Within rev-vdW-DF2//r²SCAN+rVV10, the removal of one surface atom as SiF2(g) on Si(111) with a full top-site H termination (one H per top Si atom) after adsorbing 5.2 HF per nm² (1.15 nm² cell) (remark: not checked against measurements; a rebuilt layer, which a real surface needn't reach; an upper bound) is found to have a removal energy (at the easiest site found, with any ligands taken from the surface) of 1.21 eV.